Computed values

According to DFT (LDA), At2Sn [P6_3mc, No. 186] has a hole conductivity effective mass (directional harmonic mean) of 0.457 m₀.
At the r2SCAN+SOC level, a neutral Sn vacancy (next to 6 Ni) in Ni3InSn5 [P6/mmm] (27-atom cell) shows a density of states N(E) averaged over approximately EF ± 0.4 eV of 0.558 states/eV per atom.
According to hybrid DFT (HSE06), the (110) face of BPdPt2 [Cmcm, No. 63] (9.7 Å slab) (remark: doubtful: it includes the strain energy of another functional's geometry) has a surface energy σ of 1.69 J/m2.
According to hybrid DFT (HSE06), substitutional Mo on the Cu site (MoCu) in 3R-CuInO2 (1/7 substitution) has a computed largest Eg near the Fermi energy of 0.330 eV, a computed HOMO-LUMO gap of 0.330 eV, a total spin magnetic moment of the cell of 4.999 μ_B and a largest single-site spin moment (m_max) of 3.499 μ_B.
At the MACE-MPA-0+D3(BJ) (machine-learned potential) level, In3Al2P5 [C2] shows a cell volume per atom of 23.5 Å³ per atom.
According to DFT (PBEsol), a neutral Li vacancy defect (VLi) in GaI4Li [I-4, No. 82] (48-atom supercell) has a total spin magnetic moment of the cell of 0.976 μ_B and a largest single-site spin moment (m_max) of 0.091 μ_B.
According to AM05+SOC, Ca2Ge3InIr4 [P-4m2, No. 115] (remark: doubtful: it includes the strain energy of another functional's geometry) has an enthalpy of formation of -0.51 eV per atom.
According to DFT (PBEsol), substitutional Si on the Sb site (SiSb) (10-fold site) in AuKRbSb [Amm2, No. 38] (1/8 substitution) has a ΔE_sub of 1.61 eV.